Task: estimate the r2SCAN+rVV10 result for Gd2CI2 (P-3m1).
Answer: mean energy of the filled iodine 5p states measured from the valence band edge -2.60 eV